Compound	Space group	System	Functional	Result
Na2GeO2(OH)2·5H2O	P21	-	DFT-HSE06	computed energy band gap 6.11 eV
Cd2CoBr6	P-31m	-	r2SCAN+U+rVV10	electron eff. mass (ab plane) 1.7 m_e
Th2Co7	P63/mmc	-	DFT-r2SCAN	computed energy band gap 0.00 eV
Sn3As2S6	P-3	-	r2SCAN+rVV10	incompressibility 37 GPa
Na3Th2PuN6	C2/m	-	DFT-r2SCAN	spontaneous magnetization 0.061 T
SrCuCrTe3	Cmcm	-	r2SCAN + spin-orbit coupling	magnetocrystalline anisotropy energy per unit volume 0.56 MJ/m³; magnetocrystalline energy 0.55 meV per magnetic atom; anisotropy field 6.2 T; magnetic hardness parameter κ 3.69; upper limit of the energy product 10 kJ/m³; total spin magnetisation (μ₀M_spin) 0.23 T
TaC10N2H10Cl4	C2/m	-	DFT-HSE06	computed energy band gap 1.41 eV
NbSe2Br2	C2/m	-	DFT-HSE06	computed energy band gap 1.73 eV
SnGe2O6	C2/c	-	r2SCAN shifted to the HSE06 gap	zero-frequency electronic refractive index 1.76; electronic contribution to the dielectric constant 3.09; RI at 589 nm 1.78; long-wavelength birefringence 0.023; birefringence (λ = 589 nm) 0.024; Abbe coefficient 41
CuCr4VSe8	F-43m	-	DFT-r2SCAN	average electron effective mass 1.70 m_e
Tl2Ag2PdO6	C2/m	-	DFT-r2SCAN	r2SCAN band gap without spin-orbit coupling 0.56 eV
Y6Ir5Ag	Immm	193Ir Mössbauer parameters	DFT-r2SCAN	average isomer shift relative to Ir metal 1.52 mm/s